Crystal, Space group, Theory, Remark, Mean electron mass [m_e]
NbO8Sc2Ta, P2, r2SCAN+D3(BJ), -, 2.11
Ag3AsS4 (silver tetrathioarsenate), I-42m, HSE06, -, 0.20
CaLa2Se4, Fd-3m, r²SCAN, -, 0.62
CsRbMg2As2, P4mm, PBEsol, -, 0.14
BaBiBrCa, R-3m, TPSS, -, 0.65
InGa4N5, Imm2, HLE16, -, 0.18
MgAl2Se4, I-42m, EV93, -, 0.25
F6LiMoNa2, Fm-3m, LDA (VWN), -, 0.58
Ca2F3H3O3Zn, Cm, TASK, -, 0.62
CrMgO6Sr2, I4/m, PBEsol, doubtful, 0.89
CuAg2C3N3Se2S, Cm, PBEsol, -, 0.50
Al2Si2O7, C2/m, r²SCAN, -, 0.42
AlKS2, R-3m, PBEsol, -, 0.40
Al3InPSb3, R3m, HSE12s, -, 0.13
Bi2SbScSe2Te4, Pm, rVV10, -, 0.27
HgPb3Se3Te, R3m, r²SCAN, -, 0.19